Computed values

formula; space group; case; functional; remark; result
Al2In2P3As; Cm, #8; neutral point defect V_Al (next to 4 P), 32 atoms/cell; HSE; -; "computed widest DOS gap near the Fermi level EF 1.817 eV; computed electronic gap between occupied and empty levels 0.000 eV"
MgLaRu; P-62m; (10-10) surface, 18.8 Å film; HSE; doubtful: it includes the strain energy of another functional's geometry; E_surf 0.73 J m⁻²
VCu4Ru4; I4/mmm; -; HSE03; doubtful: it includes the strain energy of another functional's geometry; energy of mixing ΔE_mix (reference states: VRu8 and VCu8, both in space group I4/mmm) 142.7 meV per atom
CdHgSSe; Pm; Mg substituting for Cd (site 1 of 2), 1 in 8; SG4; doubtful: it includes the strain energy of another functional's geometry; substitutional energy -1.33 eV